Simulation summary

When the (001) surface of AuCuFe2Bi2 (P-4m2, no. 115) (15.2 Å film) is calculated with DFT (PBEsol) (remark: doubtful: it includes the strain energy of another functional's geometry), the surface energy is 0.67 J/m².
We ran PW91 on the (010) surface of CoFe (P21/m) (16.0 Å film) (remark: doubtful: it includes the strain energy of another functional's geometry) and found that its surface energy is 2.29 J/m².
We ran r2SCAN meta-GGA on the (001) surface of rutile-type ZnF2 (6.3 Å film) and found that its surface energy is 0.78 J/m².
We ran WC on the (0001) surface of Al2S3 (R-3c, no. 167) (5.4 Å film) (remark: doubtful: it includes the strain energy of another functional's geometry) and found that its surface energy is 0.55 J/m².
We ran PET-OMat-S (machine-learned potential) on the (11-20) surface of InAlPAs (P3m1, no. 156) (8.2 Å film) and found that its surface energy is 0.45 J/m².
When the (11-20) surface of Cs2HF (R-3m, no. 166) (4.4 Å film) is calculated with PBEsol+D3(BJ) (remark: doubtful: it includes the strain energy of another functional's geometry), the surface energy is 0.27 J/m².
When the (100) surface of wurtzite-derived MgGeN2 (5.5 Å film) is calculated with DFT-LDA, the surface energy is 1.82 J/m².
We ran PET-OMat-S (machine-learned potential) on the (100) surface of β-Sn (17.5 Å film) and found that its surface energy is 0.37 J/m². In the lab, Sn (I41/amd) shows a mean surface energy of 0.685 J/m² (at the melting point).
When the (100) surface of ordered Mg0.25Zn0.75O (Imm2, no. 44) (6.9 Å film) is calculated with SevenNet-0 (machine-learned potential), the surface energy is 1.02 J/m².
We ran DFT (PBEsol) on the (11-20) surface of Si2CGe (P3m1, no. 156) (7.0 Å film) and found that its surface energy is 0.96 J/m².
We ran DFT (PBE) on the (100) surface of ordered Ga0.6Al0.4As (Imm2, no. 44) (8.1 Å film) and found that its surface energy is 0.62 J/m².
When the (100) surface of ordered InP0.6Sb0.4 (I-4m2, no. 119) (8.7 Å film) is calculated with DFT (PBEsol), the surface energy is 0.52 J/m².
We ran DFT (PBE) on the (11-20) surface of GaBAs2 (R3m, no. 160) (14.9 Å film) and found that its surface energy is 0.34 J/m².
We ran DFT (PBEsol) on the (10-10) surface of ZrN (P63/mmc) (11.0 Å film) and found that its surface energy is 2.38 J/m².
We ran DFT-LDA on the (11-20) surface of CdHgSeTe (P3m1, no. 156) (4.4 Å film) and found that its surface energy is 0.25 J/m².
When the (101) surface of rutile GeO2 (P42/mnm, no. 136) (7.3 Å film) is calculated with TPSS (remark: doubtful: it includes the strain energy of another functional's geometry), the surface energy is 1.75 J/m².
When the (11-20) surface of HfAuGa (P-6m2) (4.5 Å film) is calculated with MACE-MPA-0 (machine-learned potential), the surface energy is 1.25 J/m².
We ran DFT (PBEsol) on the (10-10) surface of LiBaBi (P-62m, no. 189) (21.8 Å film) (remark: doubtful: it includes the strain energy of another functional's geometry) and found that its surface energy is 0.59 J/m².
When the (110) surface of Ti2CoAl3 (P4mm) (4.1 Å film) is calculated with DFT (PBE) (remark: doubtful: it includes the strain energy of another functional's geometry), the surface energy is 1.67 J/m².
We ran WC on the (11-20) surface of CoAuSi4 (R-3m, no. 166) (7.8 Å film) (remark: doubtful: it includes the strain energy of another functional's geometry) and found that its surface energy is 1.23 J/m².
When the (11-20) surface of CoNiSi4 (R-3m, no. 166) (3.8 Å film) is calculated with MACE-MPA-0 (machine-learned potential), the surface energy is 1.46 J/m².
We ran r2SCAN meta-GGA on the (111) surface of body-centered cubic Nb (5.6 Å film) (remark: doubtful: it includes the strain energy of another functional's geometry) and found that its surface energy is 2.51 J/m². When Nb (Im-3m) is measured, the mean surface energy is 2.1 J/m² (high temperature, near melting point).
When the (110) surface of Ti2ZrCN2 (I4mm, no. 107) (6.5 Å film) is calculated with r2SCAN meta-GGA, the surface energy is 1.51 J/m².
When the (111) surface of L12 MgAg3 (Pm-3m, no. 221) (9.4 Å film) is calculated with DFT (PBEsol), the surface energy is 0.99 J/m².